According to r2SCAN with HSE06 band edges, a silicon atom occupying an aluminum lattice site (Si$_{\mathrm{Al}}$) in monoclinic Al$_2$Ag$_2$SeS$_3$ [C2] has a number of unpaired electrons (q = +1) of 0.00, a number of unpaired electrons (q = 0) of 1 and a number of unpaired electrons (q = -1) of 0.00. According to r2SCAN with HSE06 band edges, the gallium self-interstitial (Ga$_{\mathrm{i}}$) in Ga$_5$Lu$_3$O$_{12}$ garnet has a number of unpaired electrons (q = +3) of 0.00, a number of unpaired electrons (q = +2) of 1 and a number of unpaired electrons (q = +1) of 0.00. According to r2SCAN with HSE06 band edges, an interstitial hydrogen atom (H$_{\mathrm{i}}$) in monoclinic Au$_2$Se$_4$O$_{11}$ [C2/c] (remark: further charges may be stable) has a number of unpaired electrons (q = +1) of 0.00 and a number of unpaired electrons (q = 0) of 1. According to r2SCAN with HSE06 band edges, C on O's site in PdSO4 [C2/c] (site 8f at 0.17 0.06 0.79) (remark: further charges may be stable) has a number of unpaired electrons (q = +2) of 0.00, a number of unpaired electrons (q = +1) of 1 and a number of unpaired electrons (q = 0) of 0.00.